Compound, Space group, Functional, Calculated direct band gap [eV]
RbCaCoH6, F-43m, HSE06, 4.30
AgNa4Br5, #166, HSE06, 3.99
AuCsI2, #121, HSE06, 3.65
BaLi4As2, #166, HSE06, 1.79
AlLuSr2O5, #46, HSE06, 4.14
KFeOHF3, #62, r²SCAN, 2.29
CdHfN2, P3m1, r²SCAN+rVV10, 1.46
TlBi2O4I, P4/mmm, HSE06, 2.69